Calculated properties

r2SCAN+rVV10 gives (111)-oriented polar orthorhombic Hf0.5Zr0.5O2 (space group Pca2_1) between short-circuited (0001)-oriented ruthenium electrodes (6 cation planes thick, ordered alloy, hcp Ru strained to fit the film, abrupt single-domain model, polarization counted from cubic fluorite, polarized from bottom to top, with one added O atom in the top electrode, one per 45 Å², neutral cell) (remark: not checked against measurements) a formation energy of the added O (relative to O2 at 0 K, uncorrected) of 0.01 eV, a number of electrons that the defect gives the bottom electrode's own atoms (Bader) of 0.00, a number of electrons that the defect gives the top electrode's own atoms (Bader) of -0.87, a Bader charge of the added O of -0.89 e and a depth of the added O past the electrode's first metal plane of 1.32 Å.